Formula & Symmetry & Case & Functional & Remark & Result \\
\hline
Pb3SnTi2O9 & P4mm & - & MACE-MPA-0 (machine-learned potential) & without LO-TO splitting & ω$_{max}$(Γ) 878 cm⁻¹ \\
Ni6Zn2N & P4/mmm & - & DFT-PBEsol & without LO-TO splitting & ω$_{max}$(Γ) 656 cm⁻¹ \\
AgZn2InS4 & I-42m & - & DFT-r2SCAN & - & electron effective mass 0.17 m_0 \\
Pb2SnSSe2 & P-3m1 & - & DFT (LDA) & - & volume 26 Å^3/atom \\
AlB2P2As & I-4m2 & +2% biaxial strain in the (001) plane & evGW0@r²SCAN & - & computed minimum direct band gap 1.630 eV \\
HfZr$_2$S$_2$Se$_4$ & P3m1, trigonal & under 6 GPa & MS1 & - & computed VBM–CBM gap 0.2 eV \\
MgInGa$_4$O$_8$ & F-43m, cubic & - & WC & - & DOS within ~0.4 eV of E$_F$ 0.088 states/eV per atom \\
CrRh & Pmma, orthorhombic & under 2 GPa & BLYP & - & volume 13 Å^3/atom \\
beta-TeO$_3$ & - & -1.5% uniaxial strain parallel to [0001] & DFT-r2SCAN & - & average lateral strain 0.673 % \\
GaAl$_4$N$_2$As$_3$ & R3m, rhombohedral & under biaxial strain of +0.75% in the (0001) plane & DFT-r2SCAN & - & DOS within ~0.2 eV of E$_F$ 0.037 states/eV per atom; energy difference ΔE with respect to the unstrained lattice 1.187 meV atom⁻¹; average in-plane stress (σ$_{xx}$ + σ$_{yy}$)/2 (tensile > 0) 1.452 GPa \\
MgPtGa$_3$ & I4mm, tetragonal & - & r²SCAN+SOC & - & ΔH$_f$ -0.4 eV/atom \\
ordered BeSnP$_{1.5}$As$_{0.5}$ & C2, monoclinic & +2.4% biaxial strain parallel to (001), zero out-of-plane strain & DFT-HSE06 & - & computed VBM–CBM gap 1.5 eV \\
rhombohedral KNbO$_3$ & R3m, rhombohedral & - & DFT-HSE06 & - & maximum zone-centre phonon frequency ω$_{max}$ of the modelled cell 923.3 cm⁻¹ \\
ZrTa2W3 & P4/mmm & on the lattice of ZrTa2Nb3 & HSE03 & - & computed VBM–CBM gap 0.0 eV \\
Cu2NiSnO4 & P2/m & - & DFT-r2SCAN & - & cell length a 5.331 Å; lattice constant b 3.157 Å; unit cell dimension c 6.043 Å; calculated density 6.317 g/cm^3; mean nearest-neighbor separation 1.892 Å; ∠(a, c) of the conventional cell 107.7 ° \\
ordered Cs$_{0.75}$Rb$_{0.25}$MgBi & I4mm, tetragonal & - & DFT-PBEsol & doubtful & orientationally averaged electronic relative permittivity ε$_r$,∞ 9.635; n$_{avg}$ (long-wavelength limit, mean over directions) 3.104 \\
B$_2$CTe & I-42d, tetragonal & - & DFT-PBEsol & - & ΔH$_f$ 0.5 eV/atom \\
Ru$_2$InSn & P4/mmm, tetragonal & - & DFT (LDA) & doubtful & mean magnitude of the group velocity on the Fermi surface 4.827 10⁵ m/s \\
CdHgC4N4Se4 & I-4 & - & r²SCAN+D3(BJ)-ATM & doubtful: it includes the strain energy of another functional's geometry & ΔH$_f$ 0.2 eV/atom \\
LiOsF6 & R-3 & - & LAK & - & max. atomic spin moment m$_s$ 2.387 μB \\
HfV2O4 & I41/amd & - & DFT-PBEsol & - & magnetization M 0.0 μB per atom \\
ordered Al$_{0.5}$In$_{0.375}$Ga$_{0.125}$ & P4/mmm, tetragonal & - & DFT-r2SCAN & - & DOS within ~0.2 eV of E$_F$ 0.416 states/eV per atom \\
MgInAlTe$_4$ & I-4, tetragonal & [100] axis strained by +2%, remaining dimensions unchanged & DFT-PBEsol & - & energy difference ΔE with respect to the unstrained lattice 1.524 meV atom⁻¹; uniaxial stress (+ tensile, − compressive) 0.730 GPa \\
TaNb$_5$S$_6$ & P-31m, trigonal & under biaxial strain of +3% in the (0001) plane & DFT-r2SCAN & - & cell length a 5.866 Å; unit cell dimension c 6.495 Å; calculated density 7.188 g/cm^3; mean nearest-neighbor separation 2.535 Å; minimum distance from Nb to its nearest neighbors 2.538 Å; longest Nb–neighbour distance in the first coordination sphere 2.550 Å \\